Calculated properties

compound & symmetry & system & theory & remark & result \\
\hline
Co1 Si2 & Fm3̄m & Ta incorporated on the Si sublattice (TaSi) & PBEsol on r2SCAN geometries & not checked against measurements & Ta impurity formation energy, referenced to bulk Ta and bulk Si 0.76 eV \\
a free-standing (110) film of 8 cation layers cut from polar orthorhombic (Pca21) HfO2 & - & polar axis c, with 1 × (O replaced by 2 Cl) on each face per 36 Å² cell & r2SCAN+rVV10 & not checked against measurements & average cation Bader charge in cation layer 1 from the surface (averaged over both surfaces) 2.60 e; average cation Bader charge in cation layer 2 from the surface (averaged over both surfaces) 2.64 e; average cation Bader charge in cation layer 3 from the surface (averaged over both surfaces) 2.66 e; average cation Bader charge in cation layer 4 from the surface (averaged over both surfaces) 2.66 e \\